DFT results

in-plane Cu diffusion at the Ir(111)/TiN(111) coincidence interface (Ti-terminated TiN), domain-matched at 16:13 surface unit cells, 13.9° twist, TiN carrying strains of 0.8% and 0.8% by r2SCAN meta-GGA (remark: this method missed its lab check; an idealized interface; metastable, as the host can rebuild around the defect) -> migration barrier of the pair of substitutional Cu and a vacancy on Ir sites (along [-101]) 2.52 eV, migration barrier of the pair of substitutional Cu and a vacancy on Ir sites (along [1-21]) 2.52 eV
Cu GB diffusion in fcc Ir (along the Σ7 (321)[-111] symmetric tilt GB) by DFT (PBEsol) (remark: the same calculation in r2SCAN missed its lab check) -> migration barrier of the pair of substitutional Cu and a vacancy on Ir sites (along [-111]) 1.27 eV, migration barrier of the pair of substitutional Cu and a vacancy on Ir sites (along [1-45]) 1.34 eV, migration barrier of the Cu interstitial or interstitialcy (along [-111]) 2.64 eV, migration barrier of the Cu interstitial or interstitialcy (along [1-45]) 3.15 eV